DFT results

Within r²SCAN+U, NaCuMnO4 [P21/m] is found to have an energy of formation of -1.50 eV/atom.
rhombohedral ZnSi(OH)6 [R3] was studied in r2SCAN meta-GGA, where its energy of formation equals -1.50 eV/atom.
HgAl2PoTe3 [Cm] was studied in r²SCAN+rVV10, where its energy of formation equals -0.36 eV/atom.
Within GGA-PBE, Ag4Sn3Se5 [R3m] is found to have an energy of formation of -0.22 eV/atom.